When Hf2Ti3ZnB8 [R-3m] is calculated with GGA-PBEsol, the theoretical density is 7.64 g/cm3, the energy relative to competing phases is 42 meV per atom and the density of states at the Fermi energy is 0.19 per eV per atom.

We ran r2SCAN+rVV10 with HSE06 band edges on tetragonal CdZnTe₂(100) [zincblende (110)] covered by cubic Fe₄N(110) (remark: this method failed a lab check: a barrier's change between two metals on one substrate) and found that its n-type Schottky barrier height is 0.596 eV and its p-type Schottky barrier height is 0.934 eV.